Simulation summary

1. reaction RuCp2(g) + 9 O2(g) → Ru(s) + 8 CO2(g) + 2 CO(g) + 5 H2(g): CCSD(T) with measured sublimation enthalpies heat of reaction at 298 K (ΔH) -37.46 eV
2. reaction Mo(PhMe)2(g) + 7 N2H4(g) → Mo(s) + 14 HCN(g) + 15 H2(g): ωB97M(2) with measured sublimation enthalpies (remark: the same calculation in ωB97M-V missed its lab check) heat of reaction at 298 K (ΔH) 10.59 eV
3. the reaction Rh(acac)(cod)(g) + 41/6 Zn(C2H5)2(g) → Rh(s) + 41/6 Zn(g) + CH2CO(g) + 56/3 C2H4(g) + CO(g) + 16/3 H2(g), acac: acetylacetonate, cod: 1,5-cyclooctadiene: CCSD(T) with measured sublimation enthalpies heat of reaction at 298 K (ΔH) 18.58 eV